Ge2CO2 [#119], -1% biaxial strain in the (001) plane by PBE+D3(BJ) -> static dielectric constant 8.8
HAlO2 [#31] by GGA-PBE -> static dielectric constant 10.3